Simulation summary

CuNi4Co (No. 123), (101) facet, 7.2 Å film by GGA-PBEsol → E_surf 2.6 J/m2
Cu2RhIr4 (No. 71) by PET-OMAD-S (machine-learned potential) → Debye temperature derived from elastic moduli 388.4 K